crystal & symmetry & case & method & remark & result \\
\hline
ZnBeSe2 & I-42d & - & r2SCAN+rVV10 & no self-trapped carrier was found & hole self-trapping energy 0.00 eV \\
TiTaSbO$_{6}$ & P$\bar{1}$ & - & r2SCAN meta-GGA & - & depth of the self-trapped electron's level 1.19 eV; electron self-trapping energy 0.49 eV; depth of the level of an electron self-trapped on Ti 1.19 eV \\
pyrochlore Gd$_{2}$Sn$_{2}$O$_{7}$ & - & - & HSE06, on the structure from r2SCAN, of the electrons alone, at long wavelengths & - & refractive index in HSE06 1.984; birefringence in HSE06 0.000 \\
Zr2TiN2 & C2/m & - & r2SCAN meta-GGA & - & shear modulus 123 GPa; Young's modulus 307 GPa \\
PrPdIn & P$\bar{6}$2m & (10$\bar{1}$1) face & r2SCAN meta-GGA & - & surface energy 1.1 J/m² \\
CrCo$_{4}$ & I4/m & (231) face & r2SCAN meta-GGA & - & surface energy 2.4 J/m² \\
SiNCl & Pca2$_{1}$ & (010) face & r2SCAN meta-GGA & - & surface energy 0.0 J/m² \\
Cu3Au-type Zr$_{3}$In & - & - & r2SCAN meta-GGA & - & density 7.25 g/cm³; cohesive energy 5.17 eV/atom; states at Fermi level 0.705 per eV per atom \\
Cu$_{4}$TiTe$_{4}$ & R3m & - & r2SCAN meta-GGA & - & volume 24 Å³ per atom \\
PbHfO$_{4}$ & I4$_{1}$/a & - & r2SCAN+rVV10 & - & bulk modulus 187 GPa \\
triclinic CaSi$_{2}$O$_{5}$ & - & - & GW (G₀W₀@r2SCAN) & - & computed band gap 8.3 eV \\
Nd2Nb3Si4 & P21/c & (30-2) surface & r2SCAN meta-GGA & - & surface energy 1.8 J/m² \\
Al$_{7}$C$_{3}$N$_{3}$ & P6$_{3}$mc & - & the RPA on the rivals' mixture (on r2SCAN's orbitals) & - & energy above the rivals' mixture by the RPA 114 meV per atom \\
Ag2CdSnSe2S2 & Pc & - & HSE06 hybrid DFT & - & computed least direct gap 1.32 eV \\
La$_{4}$ThBi$_{5}$ & I4/m & - & r2SCAN+rVV10 & - & elongation of the equilibrium shape 1; flatness of the equilibrium shape 1.01; mean surface energy of the equilibrium shape 0.68 J/m²; formation energy of a 5 nm particle -0.990 eV per atom; sphericity of the equilibrium shape 0.81 \\
beta-GaS & P6$_{3}$/mmc & - & G₀W₀@r2SCAN (with r2SCAN's spin-orbit coupling added) & - & computed least direct gap by G0W0 with spin-orbit coupling 3.06 eV; computed excess of the least direct gap over the band gap by G0W0 with spin-orbit coupling 0.25 eV \\